Computed values

Q: What does DFT-r2SCAN give for HfNb3S6 (space group P6_322, #182)?
A: The quadrupole coupling size (S) is 3.04 MHz and the highest NQR line (S) is 1.53 MHz.

Q: What does DD-RSH-CAM give for Cr incorporated on the Mg sublattice in Cu2MgGeTe4 (space group I-42m, #121)?
A: The transition level above valence band (0/-1) is 1.00 eV and the transition level below conduction band (0/-1) is 0.10 eV.

Q: What does DFT-r2SCAN give for AgBS2 (space group R3c, #161) (at 300 K)?
A: The lattice thermal conductivity (c) is 0.44 W/(m K).

Q: What does DFT-r2SCAN give for BaBiF6 (space group P4_2/mcm, #132)?
A: The electron density of states mass is 15 m_e, the effective density of conduction states at 300 K is 1.5e+21 per cm³, the distance to the next conduction band of its spin is 0.00 eV, the hole mass is 28 m_e, the hole density of states mass is 17 m_e and the effective density of valence states at 300 K is 1.8e+21 per cm³.